DFT results

SrEr₂Se₄ (No. 62) was studied in HSE (remark: 4f levels left out), where its calculated band gap equals 2.16 eV.